Computed values

copper(II) hexafluorotitanate (I4/mmm) was studied in r2SCAN, where its magnetisation equals 0.10 T.